DFT results

- gallium arsenide in F-43m, Li in an interstitial site at the As core of the perfect 60° dislocation, Burgers vector 1/2⟨110⟩, line along ⟨110⟩, glide plane (111), core structure: glide set, with a 5/7 ring and a single period, one defect per 16.0 Å of line: HSE06 on r²SCAN geometries (remark: the same calculation in r2SCAN missed its lab check in Si; includes the potential of a charged line, which depends on the cell) defect–dislocation interaction energy at defect charge q = +1, with attraction counted as positive 0.65 eV
- indium phosphide in F-43m, iron on the indium sublattice at the In-core 90° Shockley partial dislocation, Burgers vector 1/6⟨112⟩, line along ⟨110⟩, glide plane (111), core structure: glide set, with the double-period reconstruction, one defect per 16.7 Å of line: DFT-r2SCAN (remark: this method missed its lab check in Si; includes the potential of a charged line, which depends on the cell) defect–dislocation interaction energy, attraction counted as positive, Fermi energy 0.54 eV above the valence band edge 0.55 eV, defect–dislocation interaction energy, attraction counted as positive, Fermi energy 1.03 eV above the valence band edge -0.12 eV
- Si in Fd-3m, interstitial Hf at the perfect screw dislocation, Burgers vector 1/2⟨110⟩, line along ⟨110⟩, core structure: glide set, reconstructed with a double period, one defect per 15.4 Å of line: dielectric-dependent r²SCAN hybrid on r²SCAN geometries (remark: the same calculation in r2SCAN missed its lab check) binding energy to the dislocation (positive = attractive) for a mid-gap Fermi level, charge state 0 at the core and +1 in the bulk 1.71 eV
- silicon carbide in P6_3mc, substitutional Cr on the Si site at the Si-core vacancy-type Frank partial, 4H polytype, Burgers vector 1/4[0001], line along ⟨11-20⟩, fault plane (0001), lowest core structure found, one defect per 12.3 Å of line: HSE06 on r²SCAN geometries (remark: the same calculation in r2SCAN missed its lab check in Si) binding energy to the dislocation (positive = attractive) for a mid-gap Fermi level, charge state -1 at the core and 0 in the bulk 1.35 eV, defect–dislocation interaction energy at defect charge q = 0, with attraction counted as positive 1.19 eV, defect–dislocation interaction energy at defect charge q = -1, with attraction counted as positive 2.15 eV
- zinc selenide in F-43m, indium on the zinc sublattice at the Zn-core 30° Shockley partial dislocation, Burgers vector 1/6⟨112⟩, line along ⟨110⟩, glide plane (111), core structure: glide set, unreconstructed, one defect per 16.0 Å of line: dielectric-dependent r²SCAN hybrid on r²SCAN geometries (remark: the same calculation in r2SCAN missed its lab check in Si; only the best place tried, as it's hardly bound or is repelled; includes the potential of a charged line, which depends on the cell) binding energy to the dislocation (positive = attractive) for a mid-gap Fermi level, charge state -1 at the core and +1 in the bulk -0.12 eV
- gallium phosphide in F-43m, Cu_i at the 30° Ga-core Shockley partial, Burgers vector 1/6⟨112⟩, line along ⟨110⟩, glide plane (111), core structure: glide set, with its core atoms paired along the line, one defect per 15.4 Å of line: HSE06 on r²SCAN geometries (remark: the same calculation in r2SCAN missed its lab check in Si; includes the potential of a charged line, which depends on the cell) defect–dislocation interaction energy, attraction counted as positive, Fermi energy 0.71 eV above the valence band edge 0.76 eV, defect–dislocation interaction energy, attraction counted as positive, Fermi energy 1.96 eV above the valence band edge 1.15 eV
- GaSb in F-43m, interstitial Cu at the Sb core of the 90° Shockley partial, Burgers vector 1/6⟨112⟩, line along ⟨110⟩, glide plane (111), core structure: glide set, with the double-period reconstruction, one defect per 17.3 Å of line: DFT-r2SCAN (remark: this method missed its lab check in Si; the core shifts or is rebuilt, so it depends on the defects' spacing; includes the potential of a charged line, which depends on the cell) binding energy to the dislocation (positive = attractive) for a mid-gap Fermi level, charge state -3 at the core and +1 in the bulk 1.17 eV
- aluminum antimonide in F-43m, silicon on the aluminum sublattice at the Al-core 30° Shockley partial dislocation, Burgers vector 1/6⟨112⟩, line along ⟨110⟩, glide plane (111), core structure: glide set, with its core atoms paired along the line, one defect per 17.5 Å of line: dielectric-dependent r²SCAN hybrid on r²SCAN geometries (remark: the same calculation in r2SCAN missed its lab check in Si; includes the potential of a charged line, which depends on the cell) defect–dislocation interaction energy at defect charge q = +1, with attraction counted as positive 0.88 eV
- germanium in Fd-3m, undissociated screw dislocation with interstitial Li at its core,, Burgers vector 1/2⟨110⟩, line along ⟨110⟩, core structure: glide set, reconstructed with a double period, one defect per 16.1 Å of line: HSE06 on r²SCAN geometries (remark: the same calculation in r2SCAN missed its lab check in Si; the clean core has a lower form, which was corrected for; an electronic state is unsure) defect–dislocation interaction energy, attraction counted as positive, Fermi energy 0.17 eV above the valence band edge 0.40 eV, defect–dislocation interaction energy, attraction counted as positive, Fermi energy 0.42 eV above the valence band edge 0.40 eV
- GaN in P63mc, Co on Ga's site at the perfect basal screw dislocation, Burgers vector 1/3⟨11-20⟩, line along ⟨11-20⟩, core structure: shuffle set, in the middle of a six-membered ring, one defect per 12.7 Å of line: HSE06 on r²SCAN geometries (remark: the same calculation in r2SCAN missed its lab check in Si) defect–dislocation interaction energy, attraction counted as positive, Fermi energy 0.16 eV above the valence band edge 1.01 eV, defect–dislocation interaction energy, attraction counted as positive, Fermi energy 2.98 eV above the valence band edge 0.67 eV
- cadmium telluride in F-43m, indium on the cadmium sublattice at the Cd-core 30° Shockley partial dislocation, Burgers vector 1/6⟨112⟩, line along ⟨110⟩, glide plane (111), core structure: glide set, unreconstructed, one defect per 18.5 Å of line: HSE06 on r²SCAN geometries (remark: the same calculation in r2SCAN missed its lab check in Si; only the best place tried, as it's hardly bound or is repelled; includes the potential of a charged line, which depends on the cell) defect–dislocation interaction energy at defect charge q = +1, with attraction counted as positive -0.18 eV
- silver in Fm-3m, oxygen interstitial at an edge dislocation with Burgers vector b = 1/2⟨110⟩, Burgers vector 1/2⟨110⟩, line along ⟨112⟩, glide plane (111), one defect per 9.9 Å of line: DFT-PBEsol (remark: the same calculation in r2SCAN missed its lab check) defect–dislocation binding energy, positive for attraction 0.46 eV